Calculated properties

[r2SCAN+rVV10] GeVTe6 (C2/m): dE_g/dP = -100 meV/GPa, calculated change in band gap per unit volumetric strain = 2.21 eV, calculated rate of change of the minimum vertical gap with the natural logarithm of volume = 1.11 eV, normalized volume derivative of the magnetic moment, (V/M)(dM/dV) = 0.63, bulk modulus (K) = 22.1 GPa
[r²SCAN] K3Tb2ErO6 (C2/m) (remark: 4f levels left out): formation energy relative to the convex hull = 1 meV per atom, density ρ = 6.04 g/cm^3
[r²SCAN] LuCd2SbO6 (R3): m_e* in the ab plane = 0.27 mₑ, effective electron mass in the c direction = 0.30 mₑ
[r²SCAN] BaPtGa (P213): bulk modulus B = 58 GPa
[r²SCAN] Ir3Fe (No. 194): largest magnetic moment from the spin density integrated over an atomic sphere = 3.17 Bohr magnetons
[r²SCAN] Ba2AgZn3Ga4 (P-4m2) (remark: metallic, and in good metals electrons carry most of the heat): Pugh ratio (K/G) = 1.86, longitudinal sound velocity v_L = 3.76 km s⁻¹, shear wave velocity = 2.11 km s⁻¹, Debye velocity = 2.34 km s⁻¹, θ_D = 248 K, minimum lattice thermal conductivity κ_min = 0.56 W/(m K)
[r2SCAN+U] VO2 (Cc): NN V–O separation = 1.73 Å
[r2SCAN+U] NpCoRb2O6 (No. 139): calculated energy gap = 0.7 eV